First-principles data

Calculations on *AlCl₃ → *AlCl₂ + *Cl on the Al/Ru-terminated RuAl(110) facet with RPBE//rev-vdW-DF2 (remark: this method puts whole depositions too far uphill) yield a reaction energy at infinite separation of the adsorbed species of 0.02 eV.
Calculations on Re at the coincidence interface of Cu(111) with Ta-terminated WC-type TaN(0001) (most stable site, one solute atom per 0.66 nm², matched at 4:3 surface cells, rotated by 30°, TaN strained by -0.6% and -0.6%) with r2SCAN meta-GGA (remark: an idealized interface, with no sites tried inside the TaN) yield a shortest Re-Cu distance from the solute of 2.44 Å, a shortest Re-Ta distance from the solute of 2.51 Å, a Bader charge on the Re solute atom of -0.50 e and an atomic volume of the Re solute (Voronoi) of 13.2 Å3.
With RPBE//rev-vdW-DF2, we obtain for the reaction SiH3Cl* → SiH3* + Cl* on Si-terminated MnP-type RhSi(011) (axes b < a < c) precovered with 10.1 F per nm² (1.58 nm² cell) (remark: the layer has a lower arrangement that the search missed; the barrier may be too high, as the path starts above the reactants' lowest state; the surface itself rearranges; counts from the reactant's rearranged layer; the top may be too high, as its layer is in a higher form than the reactant's; may include a further rebuilding of the surface; a lower path, on which other bonds change too, may exist; DFT didn't follow the whole path) an apparent activation energy relative to the gas-phase reactant of 4.13 eV.
Calculations on Ge-doped AlSb (F-43m, 2.7×10²⁰ cm⁻³, 1.56% of Al sites substituted) (periodic dopant array, charge state q = 0, cell fixed to the undoped r2SCAN+rVV10 lattice, no SOC) with TASK on r²SCAN geometries (remark: not checked against measurements) yield a computed average energy above Ev of the dopant-induced gap band in the majority-spin channel of 1.34 eV, a computed E_min − E_VBM for the majority-spin impurity band in the gap of 1.07 eV, a computed upper limit of the majority-spin band of impurity gap states above the valence-band maximum (VBM) of 1.41 eV, a majority-spin in-gap impurity band (IB) filling factor of 95 %, a dopant (Ge) contribution to the spin-majority defect band in the gap of 22 % and a combined contribution of the sites adjacent to the Ge dopant to the spin-majority defect band in the gap of 53 %.
With r2SCAN meta-GGA, we obtain for the (110) surface of CeO2 (Fm-3m) (fluorite-type structure, 15.4 Å slab, relaxed in the 1×1 cell, cut between atomic planes 1.92 Å apart, with Ce and O outermost on both sides, for the Ce atom 0.13 Å below the outermost atom) (remark: may depend on the slab's thickness) a z − z_bulk (z along the outward surface normal) of -0.18 Å, an in-plane displacement from the bulk position of 0.00 Å, a partial charge from Bader analysis of 2.32 e and a shortest cerium-oxygen distance of 2.212 Å.
Calculations on the aqueous cleavage of the W-O bond of WO2(OH)-OWO2OH (a cluster model of WO3) by acid hydrolysis with H3O⁺ (no further explicit waters, etchant at 1 mol/L, hydrolysis) with PBE0-D3(BJ)/SMD//B3LYP-D4 (remark: this method missed its lab check; includes the metal's uptake of water; the metal may hold too few waters; with so few waters the separated reactants lie too high, so the etchant seems too reactive; forms with a further bridge, which can be much lower, were left out) yield a Gibbs free energy of the reactant complex relative to the separated reactants at 25 °C of -19.7 kJ/mol and a Gibbs free energy change from the separated reactants to the product complex at 25 °C of 17.5 kJ/mol.
Calculations on a pair made of germanium-site gallium and germanium-site gallium (Ga_Ge–Ga_Ge) in rutile germania (charge 0, spin 1, about Cs symmetry, nucleus: Ga with 6 O at 1.89 to 2.06 Å, part of the defect, 2.06 Å from the atom with the most spin) with r²SCAN on HSE06 geometries yield a ⁶⁹Ga nuclear quadrupole coupling eQV_zz/h of -13.1 MHz and an integrated spin magnetization in the atom's Voronoi volume of -0.007 electrons.
With r²SCAN ΔSCF, we obtain for a Ga atom (neighbours O at 1.88, 1.90, 1.91 and 2.03 Å; H at 1.67 Å; nearest metal In at 2.94 Å; 1.67 Å from the defect) at an O vacancy with one H 2.1 Å away (charge -1; as H on metal; the missing O was bonded to 1 In and 2 Ga; the metals nearest to the vacant site are Ga at 1.4 Å, In at 1.7 Å, Ga at 2.5 Å, Ga at 3.4 Å and Ga at 3.4 Å) in a-InGaO (In:Ga = 1:1) (remark: not checked against measurements; a learned potential made the glass; the structure isn't a minimum in HSE06; metals trap two of the electrons, and in HSE06 such forms are almost never as stable as charge +1; without the cell's charged background, about 0.2 eV higher per unit of positive charge) a ΔBE(Ga 2p) relative to the Ga mean in the defect-free film of -0.60 eV.
With LC-ωPBE-D3(BJ)/SMD//B3LYP-D4 with no outer waters, we obtain for the aqueous equilibrium [Pt(OH)4(H2O)2] + NH3 ⇌ [Pt(NH3)(OH)4(H2O)] + H2O (remark: not checked against measurements, and ωB97M-V/SMD's mean absolute error on binding constants is 9.3 log units) a logarithmic equilibrium constant log K at 25 °C of 14.2.
Calculations on a pair made of a substitutional carbon atom and a substitutional bismuth atom (C_Si–Bi_Si) in silicon (Si) (charge 0, spin 1/2, about C3v symmetry, nucleus: Bi with 1 C at 2.60 Å and 3 Si at 2.65 Å, part of the defect, 2.6 Å from the atom with the most spin) with r²SCAN on HSE06 geometries (remark: the isotropic part lacks core polarization) yield a ²⁰⁹Bi isotropic hyperfine coupling constant A_iso of 7005 MHz and an anisotropic ²⁰⁹Bi hyperfine constant b (A∥ = a + 2b) of 22.1 MHz.
With HSE06 ΔSCF on r²SCAN+rVV10 geometries, we obtain for a surface Hf atom (bonded to 6 O, and to C of the adsorbate; 0.9 Å below the adsorbate-free surface's top heavy atom) beside intact adsorbed AlMe2(OiPr) on bare (-111) surface of monoclinic HfO₂ (adsorbed at an areal density of 0.76/nm²) (remark: its lab check passed, but had no case like this; less sure for a transition metal in a compound) a binding energy offset of the hafnium 4f7/2 photoemission peak from the substrate's own peak of 0.23 eV.
With r²SCAN + T-matrix and Boltzmann transport, we obtain for carbon-site indium (In_C) in β-silicon carbide (+1 charge state with 2 unpaired e⁻, excluding scattering by free carriers) (remark: this method missed its lab check on dopants that give free carriers; the defect's scattering is probably a little low; leaves out scattering by the defect's spin or reorientation; may not be converged in the phonon mesh; rough, as its electronic state depends on the k-points) a defect concentration nd that lowers κL by 10% at 300 K of 1.3e+18 cm⁻³ and a defect concentration nd that lowers κL by 50% at 300 K of 2.4e+19 cm⁻³.
Calculations on a Ga atom (bonded to 4 O; 3.91 Å from the defect) at interstitial H (charge -1; as a hydroxyl; nearest metals Ga at 2.4 Å, Ga at 2.5 Å, Zn at 2.8 Å, Ga at 2.8 Å and Zn at 3.3 Å) in a-GaZnO (Ga:Zn = 1:2) with HSE06 on r²SCAN geometries (remark: such values missed their lab check; a learned potential made the glass; it may ionize in a larger cell; metals trap two of the electrons, and in HSE06 such forms are almost never as stable as charge +1; includes a lasting rearrangement of the glass) yield a gallium-71 quadrupolar coupling C_Q of 11.7 MHz.
Calculations on the aqueous oxidation of the Si-H bond of Si(GeH3)3-H (a cluster model of SiGe) by H2O2 with NH3 (3 further explicit waters, etchant at 1 mol/L, its parts already together, multistep oxidation) with ωB97M-V/C-PCM//B3LYP-D4 (remark: this method missed its lab check; probably too high, as this functional overestimates saddles with a long O-O bond) yield an effective activation Gibbs energy at 25 °C (maximum rise above the lowest preceding minimum, reactants included) of 125.6 kJ/mol and a base-10 logarithm of the per-bond Eyring rate in s⁻¹ at 25 °C and a pre-associated etchant concentration of 1 mol L⁻¹ of -9.2.
With BEEF-vdW on rev-vdW-DF2 geometries, we obtain for an ordered monolayer of the thiol C4H10S (R-SH → RS* + ½ H2, R = butyl) on adsorbate-free θ-phase TaN(0001) with Ta as the top layer (areal density 5.38 nm⁻², 2-molecule supercell) (remark: not checked against measurements) a surface work function prior to functionalisation of 5.25 eV.
With TASK on r²SCAN geometries, we obtain for tellurium-doped GaAlAs₂ (P-4m2) containing 3.4×10²⁰ cm⁻³ of substitutional Te_As (1.56% of that sublattice) (ordered alloy, periodic dopants in charge state q = 0, undoped lattice parameters from r2SCAN, w/o SOC) (remark: the same calculation in HSE06 missed its lab check) a computed energy gap change due to doping, between the band edges of host character of -0.006 eV.